PaGe [C2/m, no. 12] by r2SCAN -> shear modulus μ 44 GPa, E 114 GPa
wurtzite AlN [P63mc] by r2SCAN -> shear modulus μ 133 GPa, E 329 GPa [measured: shear modulus 127 GPa (typical polycrystalline ceramic, density 3.23 g/cm3), Young's modulus 300 GPa (technical ceramic, density 3.0 g/cm3)]
filled skutterudite LaRu4P12 by r2SCAN -> shear modulus μ 111 GPa, E 274 GPa
SnSb2 [P-3m1, no. 164] by PBEsol -> shear modulus μ 25 GPa, E 66 GPa